Calculated properties

Formula; Symmetry; System; Functional; Calculated VBM–CBM gap [eV]
ZnMgSSe; R3m; (10-10) plane strained biaxially by -1.5%; DFT-r2SCAN; 2.18